First-principles data

[HSE06] monoclinic HfO2 [#14], niobium-scandium pair (Nb_Hf–Sc_Hf), charge -1, spin 1/2, about C1 symmetry, nucleus: Hf with 7 O at 2.02 to 2.26 Å, 3.39 Å from the atom with the most spin (remark: hardly checked against measurements for such a metal; the isotropic part lacks core polarization): Hf-177 isotropic HFCC = 25.0 MHz, dipolar ¹⁷⁷Hf hyperfine coupling constant T (A∥ = a_iso + 2T) = 0.54 MHz